Simulation summary

1. TiPt₆Pd (space group No. 123), biaxially strained by +2% in the (001) plane: DFT-PBEsol (remark: doubtful) energy relative to the unstrained cell 10.63 meV/atom
2. Mg₂CdHg₄S₇ (space group No. 160), biaxially strained by +1.5% in the (0001) plane: PET-MAD-S 1.6+D3(BJ) (machine-learned potential) energy relative to the unstrained cell 3.027 meV/atom, mean in-plane stress, positive in tension 1.318 GPa
3. CaPd2Sn (space group R-3m), +4.5% uniaxial strain along [1-100]: DFT-PBEsol (remark: doubtful) energy relative to the unstrained cell 11.99 meV/atom
4. ZrSn₂S₂Se₄ (space group No. 156), -1.2% [0001] uniaxial strain: MACE-MPA-0+D3(BJ) (machine-learned potential) energy relative to the unstrained cell 0.363 meV/atom, uniaxial stress, positive in tension -0.406 GPa
5. TaRu5Si4 (space group P4/mmm), +1.5% biaxial strain in the (110) plane, other dimensions held: SevenNet-0 (machine-learned potential) energy relative to the unstrained cell 10.30 meV/atom, mean in-plane stress, positive in tension 7.762 GPa
6. ZrWCoSi₂ (space group No. 119), biaxially strained by +1.5% in the (110) plane: SevenNet-l3i5 (machine-learned potential) energy relative to the unstrained cell 6.037 meV/atom, mean in-plane stress, positive in tension 4.147 GPa
7. MgHgZn₂Te₄ (space group No. 156), under biaxial strain of -3% in the (0001) plane, other dimensions fixed: DFT-r2SCAN energy relative to the unstrained cell 18.78 meV/atom, mean in-plane stress, positive in tension -3.388 GPa
8. GaAlPAs (space group R3m), -1% uniaxial strain along [0001]: PET-MAD-S 1.6+D3(BJ) (machine-learned potential) energy relative to the unstrained cell 0.907 meV/atom, uniaxial stress, positive in tension -1.392 GPa